Computed values

## NiAl(110), terrace coverage 4.3 F/nm², etch step *NiF + *F → NiF2(g) (the Ni is an adatom, and takes F from the terrace), 0.92 nm² supercell
rev-vdW-DF2//r2SCAN+rVV10 results
remark: not checked against measurements
ΔE_rxn before desorption of the products: 0.10 eV
ΔE_reaction (product adsorbed, most stable form found): 0.10 eV

## amorphous HfO2 with 6.7 OH per nm², reaction Hf(NEtMe)4 → HfC12H32N4(H)* (in which the surface's O-H bond parts, with what it took from the surface in brackets; Hf(NEtMe)4 = tetrakis(ethylmethylamido)hafnium) at a full inhibitor layer of aniline (bound by aniline + OH* → C6H6N* + H2O; 4.2 per nm²), 1.19 nm² cell
ωB97M-V//r2SCAN+rVV10 results
remark: not checked against measurements; a product has no bond to the surface, and might desorb; a surface atom is drawn up, over an unknown barrier; one patch of a glass that a learned potential made
ΔE_rxn (separated reactants → adsorbed products): 1.00 eV

## amorphous SiO2 with a methylated surface, used as a model of SiOCH, having 2.8 Si-CH3 and 1.4 OH per square nanometer, reaction O-H* + SiH3(NiPr2) → O-SiH3* + HNiPr2 (SiH3(NiPr2) = (diisopropylamino)silane), surface cell area 1.45 nm²
optB88-vdW//r2SCAN+rVV10 results
remark: not checked against measurements; one patch of a glass that a learned potential made; the slab may have a lower form
ΔE_rxn (separated reactants → adsorbed products): -1.43 eV
reaction energy from the separated reactants to the separated products: -0.85 eV
by-product desorption energy: 0.58 eV

## CHCHCHCHC(ads) → CCHCHCHC(ads) + H(ads) on hexagonal MoSi2(10-11) (Si termination)
rev-vdW-DF2 results
remark: not checked against measurements
reaction energy for separately adsorbed reactants and products: 0.29 eV

## a-SiC:H with 42 at.% H (modeled as Si40C44H60), reaction Si-C + H2O → Si-OH + H-C of one molecule with one Si-C bond, attack at Si in 4-fold C coordination, breaking a typical 1.9 Å bond to C, which has 2 H and 2 Si nearest neighbors and bond angles of 106°, 108° and 109° with that bond
rev-vdW-DF2 on r2SCAN+rVV10 geometries results
remark: the same calculation in r2SCAN+rVV10 missed its lab check on reaction energies; the glass is a bond-switching model
ΔrE relative to the infinitely separated molecule and glass, negative if exoergic: 0.90 eV

## CCHCHCHC(ads) → CCHCHCC(ads) + H(ads) on IrAl(110) with mixed Al/Ir termination
r2SCAN+rVV10//rev-vdW-DF2 results
remark: not checked against measurements
reaction energy for separately adsorbed reactants and products: 0.67 eV

## MoF5* + B* -> MoF4* + BF* on Mo (110)
optB88-vdW//rev-vdW-DF2 results
remark: this method puts whole depositions too far uphill
reaction energy for separately adsorbed reactants and products: -0.99 eV

## the reaction SiH2I2* → SiH2I* + I* on Si-terminated NiSi2(111)
optB88-vdW//rev-vdW-DF2 results
remark: not checked against measurements
reaction energy for separately adsorbed reactants and products: -1.07 eV

## the reaction Ru(Cp)* → Ru(cyclo[CCHCHCHCH])* + H* on Ru(10-11)
RPBE//rev-vdW-DF2 results
remark: this method puts whole depositions too far uphill
reaction energy for separately adsorbed reactants and products: 0.53 eV

## Cu(100), with half a layer of Cl in fourfold hollows (c(2×2)), reaction H2 → H* + H* (on the surface's metal atoms), 1.01 nm² cell
optB88-vdW//r2SCAN+rVV10 results
remark: not checked against measurements
reaction energy to the adsorbed products relative to the separated reactants (annealed surface): 0.46 eV

## CH3C(O)2CC(CH2)O(a) → CH3C(O)O(a) + CH2C(C)O(a) on the rhodium (211) surface
rev-vdW-DF2 results
remark: not checked against measurements
reaction energy for separately adsorbed reactants and products: -1.38 eV

## chlorine-covered silicon (001) 2×1 surface, reaction Ge2H6(g) + Cl* → GeH3* + GeH3Cl(g) (exchange with a surface group; the two bonds swap partners) at a surface Si atom, 2.36 nm² supercell
rev-vdW-DF2//r2SCAN+rVV10 results
remark: not checked against measurements; other bonds change too; the product isn't quite the equation's
reaction energy from separated reactants to separated products: 1.21 eV
reaction energy from separated reactants to adsorbed products, before desorption: 1.42 eV